Calculated properties

[a mean-field microkinetic model on r2SCAN+rVV10//rev-vdW-DF2 (worse than guessing on published processes)] Ru growth on Ru(10-11) by thermal ALD with alternating pulses of (p-cymene)Ru(1,3-CHD) and O3, doses: 10 Pa for 2 s then 100 Pa for 10 s, with 5 s purges, chd: 1,3-cyclohexadiene, cymene: p-cymene (remark: this model missed its lab check; the model has no sink for the precursor's carbon, so any that stays limits growth; saturation is unsure, as dense layers rebuild the surface; no growth of Ru, with solid RuO2 favoured; that may be false, as this functional puts deposition too far uphill): net Ru atom uptake per ALD cycle at 100 °C = 0.00 atoms/nm², net Ru atom uptake per ALD cycle at 200 °C = 0.00 atoms/nm²